Computed values

At the r²SCAN level, Hf3ZrC2Se2 (P3m1) shows a first-neighbor distance r(Hf–C) of 2.29 Å, a first-neighbor distance r(Zr–C) of 2.35 Å and a first-neighbor distance r(Hf–Se) of 2.76 Å.
According to r²SCAN, La2CoNiSn4 (Amm2) has a first-neighbor distance r(Ni–Sn) of 2.47 Å, a first-neighbor distance r(Co–Sn) of 2.50 Å and a first-neighbor distance r(La–Sn) of 3.40 Å.
At the r2SCAN+rVV10 level, Cm2SiI2 (P-3m1) shows a closest curium–silicon separation of 2.93 Å and a closest curium–iodine separation of 3.20 Å.
According to r²SCAN, SrSnV2O8 (C2/c) has a first-neighbor distance r(V–O) of 1.65 Å, a first-neighbor distance r(Sn–O) of 2.02 Å and a first-neighbor distance r(Sr–O) of 2.59 Å.
At the r²SCAN level, CuAg3Zn12 (P4/mmm) shows a first-neighbor distance r(Cu–Zn) of 2.62 Å, a NN Zn–Zn separation of 2.62 Å and a first-neighbor distance r(Ag–Zn) of 2.73 Å.
According to r²SCAN, PdAu2Ga6 (Immm) has a first-neighbor distance r(Pd–Ga) of 2.55 Å and a first-neighbor distance r(Au–Ga) of 2.64 Å.
At the r2SCAN+rVV10 level, Ag8GeTe6 (P1) shows a first-neighbor distance r(Ge–Te) of 2.55 Å, a first-neighbor distance r(Ag–Te) of 2.76 Å and a NN Ag–Ag separation of 2.77 Å.
At the r²SCAN level, Ag2BiV3S6 (P-62m) shows a first-neighbor distance r(V–S) of 2.34 Å, a first-neighbor distance r(Ag–S) of 2.67 Å and a first-neighbor distance r(Bi–S) of 2.75 Å.
At the r²SCAN level, Ca2CuN (Cmcm) shows a first-neighbor distance r(Ca–N) of 2.39 Å and a NN Cu–Cu separation of 2.58 Å.
At the r²SCAN level, HfMnNi6 (P4/mmm) shows a first-neighbor distance r(Mn–Ni) of 2.51 Å, a NN Ni–Ni separation of 2.51 Å and a first-neighbor distance r(Hf–Ni) of 2.57 Å.
According to r²SCAN, calcium indate (Pnma) has a first-neighbor distance r(In–O) of 2.12 Å and a first-neighbor distance r(Ca–O) of 2.43 Å.
At the r2SCAN+rVV10 level, Cs2MnSe2 (Ibam) shows a first-neighbor distance r(Mn–Se) of 2.55 Å and a first-neighbor distance r(Cs–Se) of 3.59 Å.